DFT results

compound & symmetry & functional & formation energy [eV/atom] \\
\hline
Rh2SrP2 & I4/mmm, #139 & PBEsol & -1.00 \\
ZnY2BaO5 & Pnma, #62 & r2SCAN+rVV10 & -3.23 \\
Ni3YSi2 & C2/m, #12 & r²SCAN & -0.77 \\
Zn17Mg2 & R-3m, #166 & r²SCAN & -0.02 \\
GaCuSr2O3S & P4/nmm, #129 & r2SCAN+rVV10 & -2.27 \\
Ir2CaSr3O9 & P-3m1, #164 & r²SCAN & -2.17 \\
CuBe2GaS4 & I-42m & r²SCAN & -0.94 \\
ZnCr3(SO4)6 & R3 & r2SCAN+U & -1.70 \\
TiNiF6 & R-3, #148 & r2SCAN+U & -3.15 \\
Nb6Mg3O11 & P-3m1, #164 & r2SCAN+rVV10 & -2.73 \\
Bi3AgO6 & P2/m, #10 & HSEsol & -0.82 \\
Sc2SiS & I4_1/amd, #141 & r²SCAN & -1.44 \\
RbPbI3 & Pnma & HSE06+D3 & -1.11 \\
Ga2TeSe2 & I4_1md, #109 & r²SCAN & -0.62 \\
Au2BaGeSe4 & I222, #23 & r2SCAN+rVV10 & -0.77 \\
WHf & Pm-3m, #221 & r²SCAN & 0.24 \\
BiGa2Sb & I-42d, #122 & PBEsol & -0.03 \\
TiHfCN & R3m, #160 & r²SCAN & -1.50 \\
Ca3SbP & Pm-3m, #221 & r2SCAN+rVV10 & -1.17 \\
Bi3Te4 & R-3m, #166 & r2SCAN+rVV10 & -0.19 \\
SiTe (silicon monotelluride) & R3m, #160 & r2SCAN+rVV10 & 0.24 \\
Ba3Rh3Tl & Cmcm & r²SCAN & -0.29 \\
Ta8Cr3O24 & Pmm2, #25 & r2SCAN+U & -2.97 \\
Pt2NiSc4 & R-3m, #166 & r²SCAN & -0.96 \\
Ti4CrBi2 & I4/mcm & r2SCAN+rVV10 & -0.24 \\
half-Heusler hafnium nickel tin & F-43m, #216 & r²SCAN & -0.68 \\
V2GaO6 & Cm, #8 & r2SCAN+U & -2.25 \\
ZnBeGe2As4 & I-4, #82 & r²SCAN & -0.23 \\
Mn3TaHf2 & P6_3/mmc, #194 & r²SCAN & -0.13 \\
InScS3 & Cmc2_1, #36 & r2SCAN+rVV10 & -1.44 \\
Zn3PtSrGe & P-6m2, #187 & r²SCAN & -0.36 \\
LiSr3Ti5Ta3O21 & Cmc21 & r²SCAN & -3.28 \\